* orthorhombic cadmium indium selenide (CdIn2Se4) (space group No. 42): PBE0@PBE calculated band gap 2.2 eV [observed: CdIn2Se4 (α): band gap 1.61 eV (83 K, indirect, unpolarized, photoconductivity)]
* orthorhombic ordered In0.5Al0.5N (space group No. 33): LDA mean electron mass 0.21 electron masses
* IrCo2Ni (space group Pmm2): r2SCAN density of states within about 0.2 eV of the Fermi level 0.804 states/eV per atom, mean Fermi velocity 3.058 10⁵ m/s, spin polarisation near the Fermi level -37.32 %, largest spin moment on one atom 2.050 μB
* rhombohedral Sn3HfO8 (space group No. 148): MACE-MPA-0 (machine-learned potential) volume 12 Å³ per atom
* AuBiV2O6 (space group Pmm2): PBEsol net moment 0.1 μB per atom
* Ge5Si3 (space group P3m1), +1.2% biaxial strain in the (0001) plane: r2SCAN strain normal to the (0001) plane -0.342 %
* cubic NaLiSe (space group No. 216), -0.75% biaxial strain in the (001) plane: LDA hole mass (harmonic mean over directions) 0.653 m_e, energy relative to the unstrained cell 0.499 meV/atom, mean in-plane stress, positive in tension -0.480 GPa
* BaPbHf2O6 (space group Pmm2): RPBE mean electron mass 0.92 electron masses
* orthorhombic Ga4As3Bi (space group No. 25), -1.5% biaxial strain in the (001) plane: GFN1-xTB (tight binding) energy relative to the unstrained cell 2.746 meV/atom, mean in-plane stress, positive in tension -1.083 GPa
* MoSn2 (space group P6222): r2SCAN bulk modulus 136 GPa
* hexagonal Ti3Al3C5 (space group No. 194), -1% biaxial strain in the (0001) plane: r2SCAN lattice constant a 3.181 Å, lattice constant c 26.33 Å, density 4.097 g/cm³, mean distance to the nearest neighbour 2.039 Å, shortest distance from Al to its first shell of neighbours 1.836 Å, longest distance from Al to its first shell of neighbours 2.042 Å
* orthorhombic HfW2MoSi4 (space group No. 47), at 10 GPa: PBEsol lattice constant a 3.277 Å, lattice constant b 4.483 Å, lattice constant c 7.720 Å, density 11.05 g/cm³, mean distance to the nearest neighbour 2.511 Å, mean distance from the W site to its 12 nearest neighbours 2.756 Å